Calculations on CuBi (Pmma, No. 51) with PBEsol yield a logarithmic average phonon frequency ω_log of 6.4 meV, a London penetration depth λL in the clean limit of 50 nm, a superconducting coherence length in the clean limit of 766 nm, a relative spread of the superconducting gap Δk across the Fermi surface of 64 % and a λ⟨ω²⟩ of 40 meV².

Calculations on La2Fe3CoGe4 (C222, No. 21) with PBEsol yield a logarithmic average phonon frequency ω_log of 16.5 meV and a λ⟨ω²⟩ of 82 meV².